Computed values

tetragonal HfAgGe2 [No. 129], (1 0 0) surface, 5.8 Å film; rev-vdW-DF2; E_vac − EF 4.59 eV
Ag5Al3, film with its surfaces parallel to the (100) planes, about 9 Å thick ({103} on the underlying tetragonal axes), with Cu for the outermost Ag; DFT (PBEsol); E_vac − EF 4.47 eV
rhombohedral Mg5In [No. 155], (10-10) surface, 4.7 Å film; HSE06 hybrid DFT; E_vac − EF 3.71 eV
rhombohedral Sc4HfAl2 [No. 166], (0001) surface, 21.8 Å film; DFT (PBEsol); E_vac − EF 2.90 eV
tetragonal CaYPt2 [No. 123], (1 1 0) surface, 7.3 Å film; r2SCAN meta-GGA; E_vac − EF 3.27 eV
ZrNi2Si, film with its surfaces parallel to the (10-10) planes, about 10 Å thick (on the ordered crystal's own axes), with Ru for the outermost Ni; DFT (PBEsol); E_vac − EF 4.07 eV
trigonal In3Sb2 [No. 164], (10-10) surface, 17.0 Å film; MGGAC; E_vac − EF 4.29 eV
Sr2Ca [I4/mmm], (110) surface, 8.7 Å film; HSE12; E_vac − EF 2.59 eV
CaIn2Ir4Ge4, film with its surfaces parallel to the (001) planes, about 13 Å thick (on the ordered crystal's own axes); DFT (PBEsol); E_vac − EF 4.93 eV
orthorhombic CaRhSn2 [No. 63], (0 0 1) surface, 14.9 Å film; DFT-LDA; E_vac − EF 4.02 eV
MgAuZn2 [I4/mmm], (100) surface, 10.1 Å film; HSE06 hybrid DFT; E_vac − EF 4.15 eV
Ta2NbP3, (10-10) film, about 10 Å thick ({11-20} on the underlying hexagonal axes), with Ti for the outermost Ta; DFT (PBEsol); E_vac − EF 4.01 eV